Computed values

With optB88-vdW, we obtain for In4GaAlAs6 in #156 a volume per atom of 27.9 Å³/atom.
With MACE-MPA-0 (machine-learned potential), we obtain for Ta2NbWRu2 in Cmmm (at 10 GPa) (remark: without LO-TO splitting) an ω_max(Γ) of 229 cm-1.
With DFT-r2SCAN, we obtain for Nb2MoAlC2 in #186 a formation energy from the elements of -0.52 eV per atom.
With rMS-RPBEl, we obtain for RhGaS in Pmn21 (+2% uniaxial strain along [010]) a volume per atom of 16.3 Å³/atom.